Computed values

Within r²SCAN+rVV10, bis(ethylcyclopentadienyl)ruthenium adsorbed on a full inhibitor layer of 1,2,4-triazole (bound by triazole → C2H3N3*; 3.8 per nm²), less one molecule per cell, on pristine Ru(0001) (1.57 nm² cell) is found to have a shortest adsorbate–surface H–Ru distance (H of the adsorbate, Ru of the surface) of 2.62 Å, a h(Ru) of the precursor above the uppermost heavy atom of the unperturbed layer of 3.3 Å and a net Bader charge on the adsorbed molecule of -0.03 e.